Crystal, Symmetry, Case, Method, Result
CsRbCl2F8, I-4, -, r²SCAN, electron density of states mass 11 m_e; effective density of conduction states at 300 K 9.2e+20 per cm³; distance to the next conduction band 0.01 eV; hole mass 5.0 m_e; hole density of states mass 4.9 m_e; effective density of valence states at 300 K 2.8e+20 per cm³
Ir₂TaTiLa, I-4m2, iridium-193 Mössbauer spectra, r²SCAN, isomer shift against Ir metal (Ir) 2.74 mm/s
MnBiBa₂S₅, Cmc2₁, -, r2SCAN+rVV10, calculated band gap 0.16 eV
KLiCdSe2, P3m1, -, r2SCAN+rVV10, mean Bader charge (K) 0.80 e; mean Bader charge (Li) 0.88 e; mean Bader charge (Cd) 0.73 e; mean Bader charge (Se) -1.21 e
Sc₄GeS₂, Cmcm, -, r²SCAN, permittivity at 633 nm (ε1) 3.3; permittivity at 633 nm (ε2) 11
PuIBrCl, Imm2, -, r2SCAN+rVV10, magnetisation 0.40 T
TlRb₃Cs₂F₆, C2/m, -, r²SCAN, calculated least direct gap 4.79 eV; calculated band gap with spin-orbit coupling 4.46 eV
Y₄PNSe₂, P2/m, -, r²SCAN, colour CIELAB (L*) 49; colour CIELAB (a*) 10; colour CIELAB (b*) -12; colour CIELAB (C*) 15